DFT results

We ran DFT-PBEsol on Pb2CdSnS4 (space group R3m) and found that its modulus of rigidity (Hill average) is 26.25 GPa, its Hill-averaged Young's modulus is 69.48 GPa, its single-crystal elastic constant C11 is 97.92 GPa, its single-crystal elastic constant C12 is 49.64 GPa and its single-crystal elastic constant C13 is 51.02 GPa.
We ran DFT-PBEsol on ordered InP0.75Sb0.25 (space group Amm2) and found that its modulus of rigidity (Hill average) is 27.51 GPa, its Hill-averaged Young's modulus is 71.32 GPa, its ν (Hill average) is 0.296, its Vickers hardness HV from an empirical formula is 4.154 GPa, its longitudinal wave velocity of the polycrystalline aggregate is 4.326 km s⁻¹ and its shear sound speed (polycrystalline) is 2.328 km s⁻¹.
We ran SevenNet-l3i5+D3(BJ) (machine-learned potential) on Ba2ScO3F (space group P4/nmm) and found that its modulus of rigidity (Hill average) is 41.45 GPa, its Hill-averaged Young's modulus is 106.5 GPa, its single-crystal elastic constant C11 is 148.4 GPa, its single-crystal elastic constant C12 is 58.69 GPa, its single-crystal elastic constant C13 is 53.14 GPa and its single-crystal elastic constant C33 is 122.2 GPa.
When cubic perovskite MgCsCl3 is calculated with BEEF-vdW, the modulus of rigidity (Hill average) is 18.54 GPa, the Hill-averaged Young's modulus is 45.80 GPa, the single-crystal elastic constant C11 is 48.86 GPa, the single-crystal elastic constant C12 is 18.83 GPa and the single-crystal elastic constant C44 is 21.34 GPa.
When PtRhMnSc (space group F-43m) is calculated with MACE-MPA-0 (machine-learned potential), the modulus of rigidity (Hill average) is 32.31 GPa, the Hill-averaged Young's modulus is 90.80 GPa, the single-crystal elastic constant C11 is 165.3 GPa, the single-crystal elastic constant C12 is 156.4 GPa, the single-crystal elastic constant C44 is 87.42 GPa and the ν (Hill average) is 0.405.
We ran MACE-MPA-0 (machine-learned potential) on Ni2TiCa (space group P4/mmm) and found that its modulus of rigidity (Hill average) is 35.40 GPa, its Hill-averaged Young's modulus is 92.63 GPa, its single-crystal elastic constant C11 is 138.8 GPa, its single-crystal elastic constant C12 is 60.67 GPa, its single-crystal elastic constant C13 is 45.81 GPa and its single-crystal elastic constant C33 is 143.7 GPa.
We ran PET-OMat-S (machine-learned potential) on ordered BaAuAgSn1.5Ge0.5 (space group C2) and found that its modulus of rigidity (Hill average) is 19.29 GPa, its Hill-averaged Young's modulus is 51.49 GPa, its highest zone-center phonon frequency of the computed cell is 180.1 cm^-1, its ν (Hill average) is 0.335, its longitudinal wave velocity of the polycrystalline aggregate is 3.076 km s⁻¹ and its shear sound speed (polycrystalline) is 1.533 km s⁻¹.
When Gd6TeO12 (space group R-3) is calculated with SevenNet-l3i5 (machine-learned potential), the modulus of rigidity (Hill average) is 61.47 GPa, the Hill-averaged Young's modulus is 160.3 GPa, the single-crystal elastic constant C11 is 215.5 GPa, the single-crystal elastic constant C12 is 105.0 GPa, the single-crystal elastic constant C13 is 89.56 GPa and the single-crystal elastic constant C33 is 224.6 GPa.
When ordered Mg0.5Zn0.5Ga2O4 (space group F-43m) is calculated with PET-OMat-S (machine-learned potential), the modulus of rigidity (Hill average) is 76.60 GPa, the Hill-averaged Young's modulus is 198.5 GPa, the highest zone-center phonon frequency of the computed cell is 660.5 cm^-1, the alloy formation enthalpy from the Fd-3m parent compounds ZnGa2O4 and MgGa2O4 is -1.510 meV atom⁻¹, the ν (Hill average) is 0.296 and the longitudinal wave velocity of the polycrystalline aggregate is 6.968 km s⁻¹.
We ran rVV10 on ScRhBr6 (space group C2) and found that its modulus of rigidity (Hill average) is 9.92 GPa, its Hill-averaged Young's modulus is 25.49 GPa and its ν (Hill average) is 0.284.
We ran PET-MAD-S 1.6 (machine-learned potential) on W2BaS6 (space group C2/m) and found that its modulus of rigidity (Hill average) is 19.24 GPa, its Hill-averaged Young's modulus is 51.58 GPa, its ν (Hill average) is 0.340, its longitudinal wave velocity of the polycrystalline aggregate is 3.960 km s⁻¹, its shear sound speed (polycrystalline) is 1.949 km s⁻¹ and its θD^el is 221.7 K.
When CsCaBr2Cl (space group Cmmm) is calculated with DFT-PBEsol, the modulus of rigidity (Hill average) is 11.61 GPa, the Hill-averaged Young's modulus is 29.74 GPa, the highest zone-center phonon frequency of the computed cell is 255.1 cm^-1, the alloy formation enthalpy from the P4/mbm parent compounds CsCaCl3 and CsCaBr3 is 0.981 meV atom⁻¹, the ν (Hill average) is 0.281 and the longitudinal wave velocity of the polycrystalline aggregate is 3.247 km s⁻¹.
We ran SevenNet-l3i5 (machine-learned potential) on PbCaKRbO4 (space group P2/m) and found that its modulus of rigidity (Hill average) is 35.11 GPa, its Hill-averaged Young's modulus is 89.16 GPa, its highest zone-center phonon frequency of the computed cell is 452.9 cm^-1, its alloy formation enthalpy from the P2/m parent compounds K2CaPbO4 and Rb2CaPbO4 is 14.68 meV atom⁻¹, its ν (Hill average) is 0.270 and its longitudinal wave velocity of the polycrystalline aggregate is 4.581 km s⁻¹.
We ran DFT-PBEsol on Al4CdP4Te (space group R3m) and found that its modulus of rigidity (Hill average) is 33.35 GPa, its Hill-averaged Young's modulus is 87.14 GPa, its single-crystal elastic constant C11 is 128.9 GPa, its single-crystal elastic constant C12 is 48.87 GPa, its single-crystal elastic constant C13 is 42.58 GPa and its single-crystal elastic constant C33 is 149.8 GPa.
We ran PET-OMat-S (machine-learned potential) on RuWNb2C4 (space group P3m1) and found that its modulus of rigidity (Hill average) is 151.9 GPa, its Hill-averaged Young's modulus is 390.1 GPa, its single-crystal elastic constant C11 is 486.5 GPa, its single-crystal elastic constant C12 is 199.9 GPa, its single-crystal elastic constant C13 is 158.7 GPa and its single-crystal elastic constant C33 is 723.2 GPa.
When AlP (space group Cmc21) is calculated with DFT (r2SCAN), the modulus of rigidity (Hill average) is 50.66 GPa, the Hill-averaged Young's modulus is 128.2 GPa, the highest zone-center phonon frequency of the computed cell is 439.7 cm^-1, the ν (Hill average) is 0.265, the longitudinal wave velocity of the polycrystalline aggregate is 8.217 km s⁻¹ and the shear sound speed (polycrystalline) is 4.645 km s⁻¹.